{"formula": "Ag₂InSe₄Te", "sg": "I4̄m2, no. 119", "xc": "r2SCAN", "absorption cross section per particle volume (C_abs/V) for a small sphere immersed in water, 400 to 700 nm [μm²/μm³]": 21, "absorption cross section per particle volume (C_abs/V) for a small sphere immersed in water, 700 to 1350 nm [μm²/μm³]": 5.5}
{"formula": "Ag₅Br₆", "sg": "C2/m, no. 12", "xc": "r2SCAN+rVV10", "ΔEf [eV/atom]": -0.4}